Computed values

## normal spinel magnesium aluminium oxide, temperature: 300
r2SCAN results
c-axis κ_lat at room temperature from first-principles Boltzmann transport (r²SCAN): 35.69 W/(m K)
experiment: thermal conductivity 14.6 W/(m K) (spinel, 300 K)

## orthorhombic BiRbCsSb (P212121), temperature: 300
r2SCAN+rVV10 results
c-axis κ_lat at room temperature from first-principles Boltzmann transport (r²SCAN): 0.24 W/(m K)